When Y3Sc2GaN6 [P4/mmm, tetragonal] is calculated with r2SCAN+SOC, the calculated smallest valence-to-conduction band gap at the same k-point is 0.579 eV.
We ran TASK on AgBiF4 [P4/mmm, tetragonal] and found that its calculated smallest valence-to-conduction band gap at the same k-point is 3.509 eV.
We ran HSE06 on ordered Li3As0.5P0.5 [P-6m2, hexagonal] and found that its calculated smallest valence-to-conduction band gap at the same k-point is 2.791 eV.
We ran HSE06 on Mg3V2O8 [Cmce, orthorhombic] (uniaxially strained by +3.6% along [001]) and found that its calculated smallest valence-to-conduction band gap at the same k-point is 4.965 eV. In the lab, unstrained Mg3V2O8 (Cmce) shows an optical gap of 3.85 eV (fundamental absorption boundary, optical absorption).
We ran r²SCAN on Ba2SrPbSe4 [P2/m, monoclinic] ((001)-plane biaxial strain: +1.5%) and found that its calculated smallest valence-to-conduction band gap at the same k-point is 2.617 eV.
When BaYSe2F [P4/mmm] (-3% biaxial strain in the (001) plane) is calculated with HISS, the calculated smallest valence-to-conduction band gap at the same k-point is 3.088 eV.
We ran GW (G₀W₀@r2SCAN) on vacancy-ordered double perovskite Cs2PbCl6 and found that its calculated smallest valence-to-conduction band gap at the same k-point is 3.785 eV.
When β-PbO2 [P42/mnm] (+0.75% uniaxial strain along [100]) is calculated with PBEsol (remark: doubtful: the cells may differ in a second way, such as a distortion that only some of them made, so their differences needn't come from the stated change), the calculated smallest valence-to-conduction band gap at the same k-point is 0.421 eV.
When CsRbBi2S4 [C2, monoclinic] (+3.6% [100]/[010] shear strain) is calculated with PBEsol, the calculated smallest valence-to-conduction band gap at the same k-point is 1.869 eV.
When Li7TaO6 [R3, rhombohedral] ((0001)-plane biaxial strain: +2.4%) is calculated with HISS, the calculated smallest valence-to-conduction band gap at the same k-point is 7.104 eV.
We ran MS0 on CsRbAl2S4 [C2, monoclinic] (uniaxially strained by -2% along [010]) and found that its calculated smallest valence-to-conduction band gap at the same k-point is 4.237 eV.
When Mg6CdO7 [I4/mmm] (on the lattice of Mg6ZnO7) is calculated with HSE06, the calculated smallest valence-to-conduction band gap at the same k-point is 5.234 eV.
We ran HSE06+D3(BJ) on Sb4Se3 [Pnma, orthorhombic] (2 GPa) and found that its calculated smallest valence-to-conduction band gap at the same k-point is 1.333 eV.
When Sc2YAlN4 [P3m1, trigonal] (in the unit cell of Sc2InAlN4) is calculated with r2SCANh, the calculated smallest valence-to-conduction band gap at the same k-point is 4.014 eV.
We ran HISS on chalcopyrite CdGeAs2 [I-42d, tetragonal] and found that its calculated smallest valence-to-conduction band gap at the same k-point is 0.903 eV. In the lab, CdGeAs2 (I-42d) shows a band gap of 0.55 eV (chalcopyrite).
When Ac3H3I2ClBr3 [Cm, monoclinic] is calculated with HISS+SOC, the calculated smallest valence-to-conduction band gap at the same k-point is 5.259 eV.